Calculated properties

Calculations on adsorbed CCHC on Ru(0001) with preadsorbed CN at 3.9 per nm² (in-plane cell area 1.02 nm²) with rev-vdW-DF2 (remark: this method missed its lab check on clean surfaces; the layer rearranges into a higher form than its reference, and a lower one may exist) yield an energy of formation from CH4(g) and H2(g) of 3.76 eV and a ΔE_ads relative to the clean surface (positive = weaker adsorption) of 0.49 eV.
With r2SCAN+rVV10//rev-vdW-DF2, we obtain for MoBr2 adsorbed on Mo(110) with an B precoverage of 23.2 nm⁻² (in-plane cell area 1.12 nm²) (remark: the same calculation in rev-vdW-DF2 missed its lab check on clean surfaces) a formation energy with Mo(s), HBr(g) and H2(g) as reference states of -4.00 eV and a ΔE_ads relative to the clean surface (positive = weaker adsorption) of -0.55 eV.